DFT results

DFT (PBEsol) run on W5Cu in Cmmm finished: volume = 15.2 Å³/atom
PET-MAD-S 1.6 (machine-learned potential) run on orthorhombic PbSi₃CGe₃ in Pmm2, no. 25, (100)-plane biaxial strain: +1.2% finished: energy relative to the unstrained cell = 2.972 meV/atom, mean in-plane stress, positive in tension = 1.967 GPa
MACE-MPA-0 (machine-learned potential) run on tetragonal MnNi₅ in P4/mmm, no. 123 (remark: not the ground state) finished: lowest optical phonon at the zone centre (negative if imaginary) = 104.3 cm⁻¹
PET-OMat-S (machine-learned potential) run on orthorhombic Pt₃Ga in Fmmm, no. 69 finished: highest zone-centre vibration of the computed cell = 180.9 cm⁻¹
DFT (PBEsol) run on rhombohedral ZnAl₂SnO₆ in R3, no. 146 finished: elastic Debye temperature = 655.9 K
PET-OMat-S (machine-learned potential) run on hexagonal CaCuAl in P6̄2m, no. 189 finished: volume = 20.0 Å³/atom
hybrid DFT (HSE06) run on trigonal LaAuCdSb₂ in P3m1, no. 156 (remark: without LO-TO splitting) finished: highest zone-center phonon frequency = 152 cm-1
DFT (PBEsol) run on tetragonal Ba₂CaLaSb₂ in P4̄m2, no. 115, at the lattice parameters of Ba₂CaScSb₂ (remark: doubtful: the average over energy may be far from the value at the Fermi level itself, and can even change the other way) finished: density of states within about 0.2 eV of the Fermi level = 1.569 states/eV per atom
revTPSS run on LaLuS3 in Cmcm finished: computed band gap = 0.76 eV
hybrid DFT (HSE06) run on hexagonal LaCu₂Ga₃ in P6/mmm, no. 191, +1.6% (101̄0) biaxial strain, out-of-plane dimension fixed finished: density of states within about 0.2 eV of the Fermi level = 0.247 states/eV per atom, energy relative to the unstrained cell = 5.535 meV/atom, mean in-plane stress, positive in tension = 3.137 GPa
DFT (PBEsol) run on tetragonal CuAl₂AsS₂ in I4̄m2, no. 119 finished: bulk modulus = 84 GPa
optB88-vdW run on Ga3AlN3As in P3m1 finished: density of states within about 0.2 eV of the Fermi level = 0.140 states/eV per atom
G0W0+BSE run on tetragonal BaFCl in P4/nmm, no. 129 finished: refractive index at 589 nm with excitons = 1.713; vs measured: refractive index = 1.64 (tetragonal, at 589 nm)
AM05 run on tetragonal HfWO₄ in I4₁md, no. 109 finished: density of states within about 0.4 eV of the Fermi level = 0.379 states/eV per atom
MS0 run on hexagonal LuCuO₂ in P6₃/mmc, no. 194, (101̄0)-plane biaxial strain: -1.5% finished: energy relative to the unstrained cell = 7.958 meV/atom, mean in-plane stress, positive in tension = -4.196 GPa
M11-L run on rhombohedral NaAgBr₆ in R3̄, no. 148 finished: density of states within about 0.2 eV of the Fermi level = 1.016 states/eV per atom